When the recoil ejection of GeCl from the surface of Si0.5Ge0.5(100)-(2×1), with one Cl on each dimer atom (kick along the outward normal to the group GeCl as a whole, which has 2 Ge-Ge and 1 Ge-Si bonds to the surface and whose Ge lies 2.05 Å below the highest atom, 1.22 nm² cell at 0 K, one trajectory after a recoil of 7.011 eV) is calculated with r2SCAN molecular dynamics, the magnetisation integrated within the GeCl group's atomic spheres at t = 15.48 fs is 0.00 μB, the magnetisation integrated within the GeCl group's atomic spheres at t = 31.81 fs is 0.00 μB, the magnetisation integrated within the GeCl group's atomic spheres at t = 50.45 fs is 0.22 μB, the magnetisation integrated within the GeCl group's atomic spheres at t = 76.58 fs is 0.11 μB, the magnetisation integrated within the GeCl group's atomic spheres at t = 100.43 fs is 0.00 μB and the magnetisation integrated within the GeCl group's atomic spheres at t = 132.23 fs is 0.00 μB.